Computed values

At the r2SCAN level, diffusion of the substitutional Co–V_Ru complex along the [1-10]-axis Σ3 (111) symmetric tilt grain boundary of RuAl (CsCl type) (remark: not checked against measurements) shows a segregation energy relative to the same defect in bulk RuAl (negative = favourable) of -0.80 eV.